DFT results

- surface decomposition of SiHI3* to SiI3* + H* on the Si termination of CoSi2(111): r2SCAN+rVV10//rev-vdW-DF2 (remark: not checked against measurements) reaction energy relative to isolated adsorbed species, without coadsorbate interactions -1.43 eV
- N2H4 on Ir(211): RPBE//rev-vdW-DF2 (remark: the same calculation in rev-vdW-DF2 missed its lab check on binding energies) ΔG of adsorption at 200 °C and a pressure of 10 Pa, harmonic adsorbate model 0.07 eV, ΔG of adsorption at 300 °C and a pressure of 10 Pa, harmonic adsorbate model 0.32 eV, ΔG of adsorption at 400 °C and a pressure of 10 Pa, harmonic adsorbate model 0.58 eV
- dimerized Si(100) (2×1) fully covered by OH/H pairs, one per dimer, with the OH groups in line along one side of the row, B atom (bonded to 3 F, and to O of the surface) of intact adsorbed BF3, surface concentration Γ = 0.85 nm⁻²: HSE06 ΔSCF on r2SCAN+rVV10 geometries (remark: its lab check passed, but had no case like this) B 1s XPS binding energy referred to the vacuum level of the surface before adsorption and calibrated to a single measured peak 198.98 eV
- SrTiO3 (perovskite), (111) film at +1% biaxial strain, space group Cc, pseudocubic axes a ≤ b ≤ c: LDA (remark: not checked against measurements) a-axis length 3.868 Å, unit-cell edge length b 3.870 Å, cell parameter along the c axis 3.870 Å, volume per f.u. 57.92 Å³, mean angle subtended at a shared anion by adjacent octahedral cations 170.1 °, maximum deviation of the cell angles from 90° 0.7 °
- the gas-phase reaction HfCl3(OCH2CF3) → HfCl3 + OCH2CF3: a collision-limit estimate on PBE0-D3(BJ) (remark: not checked against measurements) maximum possible log10 k∞ at 200 °C, k∞ in s⁻¹ -35.1, maximum possible log10 k∞ at 300 °C, k∞ in s⁻¹ -25.6, maximum possible log10 k∞ at 400 °C, k∞ in s⁻¹ -18.9
- amorphous HfO2 with 6.7 OH/nm², dichlorobis(cyclopentadienyl)hafnium adsorbed, 1.19 nm² supercell: HSE06-D3(BJ)//r2SCAN+rVV10 (remark: not checked against measurements; one patch of a glass that a learned potential made) adsorption energy for molecular (undissociated) adsorption, negative if favorable -1.70 eV
- bixbyite In2O3, oxygen monovacancy adjacent to hydrogen in an interstitial position, spin state with total moment 1 μB for defect charge +2 and 0 μB for defect charge +1, metastable form of the defect at charge +1: HSE06 (remark: one charge is never the lowest (negative U); the pair isn't bound at some charges; from an extrapolated curve; such barriers missed their lab check, and real ones can be far lower) height of the crossing point above the initial-state minimum in the configuration coordinate diagram, electron capture at q = +2 0.03 eV, non-radiative electron-capture barrier by Marcus theory, starting from charge state +2 0.04 eV
- the aqueous equilibrium [Ga(H2O)6]³⁺ + NO3⁻ ⇌ [Ga(NO3)(H2O)5]²⁺ + H2O, ligand, in any protonation state: nitrate: ωB97M-V/C-PCM//B3LYP-D4 with no outer waters (remark: the same calculation in ωB97M-V/SMD missed its lab check) log K for binding at 25 °C 7.6
- bulk solid phase of ZnCl2 [Pna21], etch reaction ZnCl2(s) + 2 CH4(g) → Zn(CH3)2(g) + 2 HCl(g): rev-vdW-DF2//r2SCAN+rVV10 (remark: only r2SCAN+rVV10 has a lab check's verdict) energy of the overall reaction per atom removed 4.20 eV
- clean (0001) facet of Ru, (cyclopentadienyl)tris(dimethylamido)hafnium adsorbed on a full inhibitor layer of CF3COOH (bound by CF3COOH → C2O2F3* + ½ H2; 6.3 per nm²), less one molecule per cell,, 1.57 nm² supercell: optB88-vdW//r2SCAN+rVV10 (remark: not checked against measurements; the adsorbed precursor is ionized, so this holds only at about one per cell) adsorption energy for molecular (undissociated) adsorption, negative if favorable -1.15 eV
- three-coordinated Si defect (2 × Si, 1 × O neighbors) near the interface of Si(001) with a SiO2/HfO2 stack, SiO2 next to the Si, 0.5 Å into the Si from interface 4, the lower (001) face of Si against SiO2, total charge 0, reaction: Si-H + H′2 → Si-H′ + HH′: r2SCAN+rVV10 + transition-state theory with a kT/h prefactor (remark: one path at one site in one model; the reactants have a lower arrangement; the same calculation in HSE06 missed its lab check) log10 kf (kf in s⁻¹, ZPE-corrected) at 125 °C -6.7, log10 kf (kf in s⁻¹, ZPE-corrected) at 400 °C 1.6
- SiO2 model cluster Si(OSiH3)F2-OSiH3 at the first transition state of its silicon–oxygen bond cleavage by HF in aqueous medium, 2 further explicit waters, etchant at 1 mol/L, associative path; at this point: Si-F forms and H transfer: B3LYP-D4/C-PCM interatomic distance r(Si-O) for the bond to the departing group 1.612 Å, imaginary-mode frequency νi (magnitude) 216 cm-1, forming Si–F bond distance 2.231 Å, angle between the forming bond and the leaving-group bond 81 °